Computed values

When a surface Ir atom (bonded to 9 Ir, and to Ru of the adsorbate; 0.1 Å above the adsorbate-free surface's top heavy atom) beside the adsorbed product of the step RuO4 → RuO3* + O* on bare Ir(111) (coverage 0.98 per nm²) is calculated with r2SCAN on r2SCAN+rVV10 geometries (remark: the product may have lower forms), the Ir Bader charge (ground state) is -0.11 e and the Bader atomic charge q(Ir) in the core-hole final state, hole charge counted is -0.28 e.